Computed values

NiBi2O6 (P4_2/mnm), ferromagnetically ordered by r2SCAN → formation energy per atom -1.00 eV/atom